RuPd4PtSi3 (Amm2) by HSE06 => calculated band gap E_g 0.00 eV
Cd4N2Se (#63), at the lattice parameters of Ca4N2Se by r2SCAN => calculated band gap E_g 0.00 eV
KH2I (#11) by LDA => calculated band gap E_g 4.04 eV
MnFe3Si4 (R3), +0.8% biaxial strain in the (0001) plane by PBEsol+DMFT => calculated band gap E_g 0.00 eV
Hf2IrSi2 (#12) by vdW-DF-cx => calculated band gap E_g 0.00 eV
CaNb2S6 (C2/m) by LDA => calculated band gap E_g 0.90 eV
MgLa2SnO6 (#148) by AM05 => calculated band gap E_g 4.12 eV
WRu4NiAl2 (#166), (10-10) plane strained biaxially by -1.2% by PBEsol+DMFT => calculated band gap E_g 0.00 eV
ScPd3B (Pm-3m) by HSE06 => calculated band gap E_g 0.00 eV
Li12As2BiP (#44), -1.2% uniaxial deformation along [010] by LDA => calculated band gap E_g 0.31 eV
BaLa2O2 (#139), (110) in-plane biaxial strain of +3%, no out-of-plane cell relaxation by AM05 (remark: doubtful: it relaxed to a cell whose proportions differ from the given one's by over 8%) => calculated band gap E_g 0.00 eV
Fe2CoCuB4 (#44), -2.4% uniaxial deformation along [100] by r2SCAN => calculated band gap E_g 0.00 eV